DFT results

Calculations on zinc metasilicate (ZnSiO$_3$) [C2/m, monoclinic] with PBE yield a formation energy per atom of -2.0 eV per atom. Experiment gives ZnSiO3 (phase not stated) a formation enthalpy of -1260 kJ/mol (298 K).

With HSE06@PBE, we obtain for the (11-20) surface of CdZnSe2 [R3m] (8.3 Å film) an electron affinity χ of 3.8 eV.

With r2SCAN, we obtain for the (110) facet of rock-salt scandium monosulphide (d$_{slab}$ = 9.1 Å) a specific surface energy of 1.1 J/m2.

With RPBE, we obtain for the (11$\bar{2}$0) facet of As$_2$BeGe [R3m, rhombohedral] (d$_{slab}$ = 9.7 Å) (remark: doubtful: it includes the strain energy of another functional's geometry) a specific surface energy of 0.6 J/m2.